Simulation summary

Ge on the Si site (next to 1 Nb, 5 Pt and 2 Si) in NbPt2Si3 (space group Pmc21) (1 out of 12) was studied in PET-OMat-S (machine-learned potential), where its substitutional energy equals 0.43 eV.
Hf substituting for Nb in Ta2NbC2Si (space group I4mm) (1 in 5) was studied in GGA-PBEsol (remark: doubtful: it includes the strain energy of another functional's geometry), where its substitutional energy equals -0.38 eV.
Fe on the Co site in cubic Laves phase Co2Ta (1 out of 16) was studied in SevenNet-l3i5 (machine-learned potential), where its substitutional energy equals 0.02 eV.
Within r²SCAN+D3(BJ)-ATM, As on the Se site in a sheet of SeTeW (1 out of 12) (remark: doubtful: it includes the strain energy of another functional's geometry) is found to have a substitutional energy of 1.74 eV.